Computed values

## RuTi2Si2 (space group P4/mbm, #127)
N12 results
remark: doubtful: it includes the strain energy of another functional's geometry
E_f: -1.0 eV/atom

## ordered W3Se1.5S0.5 (space group Amm2, #38)
PET-OMat-S (machine-learned potential) results
remark: doubtful: it includes the strain energy of another functional's geometry
E_f: 0.1 eV/atom